Simulation summary

* CmBrCl2 (Pm): r2SCAN+rVV10 shifted to the HSE06 gap absorption threshold for vertical transitions at α = 1 μm⁻¹ 5.09 eV, theoretical energy difference ΔE (absorption onset minus band gap) 0.04 eV, absorption threshold for vertical transitions at α = 10 μm⁻¹ 5.18 eV, coefficient of direct absorption for 589 nm light 0.00 per μm, limiting efficiency of a 0.5-micrometre-thick solar cell based on the direct absorption spectrum 0.0 %
* C13H12Cl2O5 (P21): r2SCAN+rVV10 shifted to the HSE06 gap absorption threshold for vertical transitions at α = 1 μm⁻¹ 4.00 eV, theoretical energy difference ΔE (absorption onset minus band gap) 0.16 eV, absorption threshold for vertical transitions at α = 10 μm⁻¹ 4.04 eV, coefficient of direct absorption for 589 nm light 0.00 per μm, limiting efficiency of a 0.5-micrometre-thick solar cell based on the direct absorption spectrum 0.0 %
* NiN2H6Br2 (C2/m): r2SCAN+U+rVV10 shifted to the HSE06 gap absorption threshold for vertical transitions at α = 1 μm⁻¹ 3.89 eV, theoretical energy difference ΔE (absorption onset minus band gap) 0.04 eV, absorption threshold for vertical transitions at α = 10 μm⁻¹ 4.64 eV, coefficient of direct absorption for 589 nm light 0.00 per μm, limiting efficiency of a 0.5-micrometre-thick solar cell based on the direct absorption spectrum 0.1 %
* MgSr2BaSi2O8 (P-3m1): r2SCAN shifted to the HSE06 gap absorption threshold for vertical transitions at α = 1 μm⁻¹ 6.93 eV, theoretical energy difference ΔE (absorption onset minus band gap) 0.27 eV, absorption threshold for vertical transitions at α = 10 μm⁻¹ 7.53 eV, coefficient of direct absorption for 589 nm light 0.00 per μm, limiting efficiency of a 0.5-micrometre-thick solar cell based on the direct absorption spectrum 0.0 %
* C30H28N4 (P-1): r2SCAN+rVV10 shifted to the HSE06 gap absorption threshold for vertical transitions at α = 1 μm⁻¹ 4.05 eV, theoretical energy difference ΔE (absorption onset minus band gap) 0.10 eV, absorption threshold for vertical transitions at α = 10 μm⁻¹ 4.05 eV, coefficient of direct absorption for 589 nm light 0.00 per μm, limiting efficiency of a 0.5-micrometre-thick solar cell based on the direct absorption spectrum 0.0 %
* hafnium vanadium oxide (HfV2O6) (Cm): r2SCAN+U shifted to the HSE06 gap absorption threshold for vertical transitions at α = 1 μm⁻¹ 2.85 eV, theoretical energy difference ΔE (absorption onset minus band gap) 0.07 eV, absorption threshold for vertical transitions at α = 10 μm⁻¹ 4.85 eV, coefficient of direct absorption for 589 nm light 0.00 per μm, limiting efficiency of a 0.5-micrometre-thick solar cell based on the direct absorption spectrum 5.8 %
* barite-type EuSO4: r2SCAN shifted to the HSE06 gap absorption threshold for vertical transitions at α = 1 μm⁻¹ 4.69 eV, theoretical energy difference ΔE (absorption onset minus band gap) 0.49 eV, absorption threshold for vertical transitions at α = 10 μm⁻¹ 5.23 eV, coefficient of direct absorption for 589 nm light 0.00 per μm, limiting efficiency of a 0.5-micrometre-thick solar cell based on the direct absorption spectrum 0.0 %
* PmScB2O6 (R-3): r2SCAN shifted to the HSE06 gap (remark: 4f levels left out) absorption threshold for vertical transitions at α = 1 μm⁻¹ 6.53 eV, theoretical energy difference ΔE (absorption onset minus band gap) 0.03 eV, absorption threshold for vertical transitions at α = 10 μm⁻¹ 7.02 eV, coefficient of direct absorption for 589 nm light 0.00 per μm, limiting efficiency of a 0.5-micrometre-thick solar cell based on the direct absorption spectrum 0.0 %
* CrLiP2O7 (C2): r2SCAN+U shifted to the HSE06 gap absorption threshold for vertical transitions at α = 1 μm⁻¹ 5.10 eV, theoretical energy difference ΔE (absorption onset minus band gap) 0.03 eV, absorption threshold for vertical transitions at α = 10 μm⁻¹ 6.17 eV, coefficient of direct absorption for 589 nm light 0.00 per μm, limiting efficiency of a 0.5-micrometre-thick solar cell based on the direct absorption spectrum 0.0 %
* Li2MgSnS4 (I-4): r2SCAN shifted to the HSE06 gap absorption threshold for vertical transitions at α = 1 μm⁻¹ 3.66 eV, theoretical energy difference ΔE (absorption onset minus band gap) 0.04 eV, absorption threshold for vertical transitions at α = 10 μm⁻¹ 4.04 eV, coefficient of direct absorption for 589 nm light 0.00 per μm, limiting efficiency of a 0.5-micrometre-thick solar cell based on the direct absorption spectrum 0.7 %
* KRb2At3 (P-3m1): r2SCAN shifted to the HSE06 gap+SOC absorption threshold for vertical transitions at α = 1 μm⁻¹ 3.11 eV, theoretical energy difference ΔE (absorption onset minus band gap) 0.02 eV, absorption threshold for vertical transitions at α = 10 μm⁻¹ 4.44 eV, coefficient of direct absorption for 589 nm light 0.00 per μm, limiting efficiency of a 0.5-micrometre-thick solar cell based on the direct absorption spectrum 3.2 %
* SnPO3F (P21/c): r2SCAN+rVV10 shifted to the HSE06 gap absorption threshold for vertical transitions at α = 1 μm⁻¹ 5.43 eV, theoretical energy difference ΔE (absorption onset minus band gap) 0.97 eV, absorption threshold for vertical transitions at α = 10 μm⁻¹ 5.75 eV, coefficient of direct absorption for 589 nm light 0.00 per μm, limiting efficiency of a 0.5-micrometre-thick solar cell based on the direct absorption spectrum 0.0 %
* sodium calcium chromium chloride (NaCa2CrCl8) (P2/m): r2SCAN+U+rVV10 shifted to the HSE06 gap absorption threshold for vertical transitions at α = 1 μm⁻¹ 3.81 eV, theoretical energy difference ΔE (absorption onset minus band gap) 0.03 eV, absorption threshold for vertical transitions at α = 10 μm⁻¹ 4.85 eV, coefficient of direct absorption for 589 nm light 0.00 per μm, limiting efficiency of a 0.5-micrometre-thick solar cell based on the direct absorption spectrum 0.2 %
* TaP4S6Cl5 (P-1): r2SCAN+rVV10 shifted to the HSE06 gap absorption threshold for vertical transitions at α = 1 μm⁻¹ 3.03 eV, theoretical energy difference ΔE (absorption onset minus band gap) 0.05 eV, absorption threshold for vertical transitions at α = 10 μm⁻¹ 3.14 eV, coefficient of direct absorption for 589 nm light 0.00 per μm, limiting efficiency of a 0.5-micrometre-thick solar cell based on the direct absorption spectrum 4.2 %
* Ba2BrF3 (P-3m1): r2SCAN shifted to the HSE06 gap absorption threshold for vertical transitions at α = 1 μm⁻¹ 6.72 eV, theoretical energy difference ΔE (absorption onset minus band gap) 0.01 eV, absorption threshold for vertical transitions at α = 10 μm⁻¹ 7.21 eV, coefficient of direct absorption for 589 nm light 0.00 per μm, limiting efficiency of a 0.5-micrometre-thick solar cell based on the direct absorption spectrum 0.0 %
* Ag2SiF6 (C2/m): r2SCAN shifted to the HSE06 gap absorption threshold for vertical transitions at α = 1 μm⁻¹ 5.20 eV, theoretical energy difference ΔE (absorption onset minus band gap) 0.63 eV, absorption threshold for vertical transitions at α = 10 μm⁻¹ 6.99 eV, coefficient of direct absorption for 589 nm light 0.00 per μm, limiting efficiency of a 0.5-micrometre-thick solar cell based on the direct absorption spectrum 0.0 %
* Mg30NiVO32 (P4/mmm): r2SCAN+U shifted to the HSE06 gap absorption threshold for vertical transitions at α = 1 μm⁻¹ 5.56 eV, theoretical energy difference ΔE (absorption onset minus band gap) 2.66 eV, absorption threshold for vertical transitions at α = 10 μm⁻¹ 6.55 eV, coefficient of direct absorption for 589 nm light 0.00 per μm, limiting efficiency of a 0.5-micrometre-thick solar cell based on the direct absorption spectrum 0.0 %
* SrCmIO6 (P-31c): r2SCAN shifted to the HSE06 gap absorption threshold for vertical transitions at α = 1 μm⁻¹ 4.18 eV, theoretical energy difference ΔE (absorption onset minus band gap) 0.55 eV, absorption threshold for vertical transitions at α = 10 μm⁻¹ 4.73 eV, coefficient of direct absorption for 589 nm light 0.00 per μm, limiting efficiency of a 0.5-micrometre-thick solar cell based on the direct absorption spectrum 0.0 %
* thallium barium manganese fluoride (Tl3BaMn2F9) (P-3m1): r2SCAN+U shifted to the HSE06 gap absorption threshold for vertical transitions at α = 1 μm⁻¹ 4.31 eV, theoretical energy difference ΔE (absorption onset minus band gap) 0.37 eV, absorption threshold for vertical transitions at α = 10 μm⁻¹ 5.81 eV, coefficient of direct absorption for 589 nm light 0.00 per μm, limiting efficiency of a 0.5-micrometre-thick solar cell based on the direct absorption spectrum 0.0 %
* C14H11NO2 (P-1): r2SCAN+rVV10 shifted to the HSE06 gap absorption threshold for vertical transitions at α = 1 μm⁻¹ 3.51 eV, theoretical energy difference ΔE (absorption onset minus band gap) 0.08 eV, absorption threshold for vertical transitions at α = 10 μm⁻¹ 3.63 eV, coefficient of direct absorption for 589 nm light 0.00 per μm, limiting efficiency of a 0.5-micrometre-thick solar cell based on the direct absorption spectrum 1.2 %
* palladium tantalum fluoride (PdTaF6) (C2/m): r2SCAN+rVV10 shifted to the HSE06 gap absorption threshold for vertical transitions at α = 1 μm⁻¹ 3.45 eV, theoretical energy difference ΔE (absorption onset minus band gap) 0.02 eV, absorption threshold for vertical transitions at α = 10 μm⁻¹ 4.61 eV, coefficient of direct absorption for 589 nm light 0.00 per μm, limiting efficiency of a 0.5-micrometre-thick solar cell based on the direct absorption spectrum 0.4 %
* Sr2LaPuO6 (P21/c): r2SCAN shifted to the HSE06 gap absorption threshold for vertical transitions at α = 1 μm⁻¹ 3.97 eV, theoretical energy difference ΔE (absorption onset minus band gap) 0.78 eV, absorption threshold for vertical transitions at α = 10 μm⁻¹ 5.01 eV, coefficient of direct absorption for 589 nm light 0.00 per μm, limiting efficiency of a 0.5-micrometre-thick solar cell based on the direct absorption spectrum 0.5 %
* Tl2Cd2UO6 (C2/m): r2SCAN shifted to the HSE06 gap absorption threshold for vertical transitions at α = 1 μm⁻¹ 3.13 eV, theoretical energy difference ΔE (absorption onset minus band gap) 0.40 eV, absorption threshold for vertical transitions at α = 10 μm⁻¹ 3.96 eV, coefficient of direct absorption for 589 nm light 0.00 per μm, limiting efficiency of a 0.5-micrometre-thick solar cell based on the direct absorption spectrum 2.7 %
* C6H2CaO4S (Pbcm): r2SCAN+rVV10 shifted to the HSE06 gap absorption threshold for vertical transitions at α = 1 μm⁻¹ 3.72 eV, theoretical energy difference ΔE (absorption onset minus band gap) 0.05 eV, absorption threshold for vertical transitions at α = 10 μm⁻¹ 3.99 eV, coefficient of direct absorption for 589 nm light 0.00 per μm, limiting efficiency of a 0.5-micrometre-thick solar cell based on the direct absorption spectrum 0.5 %